Simulation summary

trigonal SnHgS2 [P-3m1] / GGA-PBEsol / elastic constant C44: 5.37 GPa / Poisson's ratio (Hill average): 0.254
Sc4CS3 [I4/mmm] / PET-OMat-S (machine-learned potential) / elastic constant C44: 53.22 GPa / Poisson's ratio (Hill average): 0.226 / longitudinal speed of sound in a polycrystal: 7.385 km/s / transverse speed of sound in a polycrystal: 4.395 km/s / elastic Debye temperature: 566.4 K
CoPdSi4 [R-3m] / MACE-MPA-0 (machine-learned potential) / elastic constant C44: 58.65 GPa / Poisson's ratio (Hill average): 0.371 / longitudinal speed of sound in a polycrystal: 6.654 km/s / transverse speed of sound in a polycrystal: 3.009 km/s / elastic Debye temperature: 414.3 K
rhombohedral Cs3RbSc4S8 [R3m] / MACE-MPA-0 (machine-learned potential) / elastic constant C44: 21.35 GPa / highest zone-centre vibration of the computed cell: 318.5 cm⁻¹ / energy of mixing from CsScS2 and RbScS2 in the R3m structure: 3.333 meV/atom / Poisson's ratio (Hill average): 0.266 / longitudinal speed of sound in a polycrystal: 4.681 km/s / transverse speed of sound in a polycrystal: 2.643 km/s
hexagonal Ba2Mg6Ge3 [P-62m] / SevenNet-l3i5 (machine-learned potential) / elastic constant C44: 15.19 GPa / Poisson's ratio (Hill average): 0.292 / longitudinal speed of sound in a polycrystal: 4.104 km/s / transverse speed of sound in a polycrystal: 2.226 km/s / elastic Debye temperature: 246.3 K
hexagonal Hf4InC2Sb [P-6m2] / PET-OMat-S (machine-learned potential) / elastic constant C44: 77.85 GPa / Poisson's ratio (Hill average): 0.263 / longitudinal speed of sound in a polycrystal: 4.488 km/s / transverse speed of sound in a polycrystal: 2.545 km/s / elastic Debye temperature: 323.6 K
trigonal Nb2C [P-3m1] / PET-OMat-S (machine-learned potential) / elastic constant C44: 61.97 GPa / Poisson's ratio (Hill average): 0.326 / longitudinal speed of sound in a polycrystal: 6.489 km/s / transverse speed of sound in a polycrystal: 3.298 km/s / elastic Debye temperature: 453.3 K [measured: NbC0.5 (alloy, rhombic): Debye temperature 662 K (calorimetric)]
rhombohedral RhPt2Sn4 [R-3m] / PET-OMAD-S (machine-learned potential) / elastic constant C44: 49.88 GPa / Poisson's ratio (Hill average): 0.361 / longitudinal speed of sound in a polycrystal: 3.885 km/s / transverse speed of sound in a polycrystal: 1.814 km/s / elastic Debye temperature: 222.0 K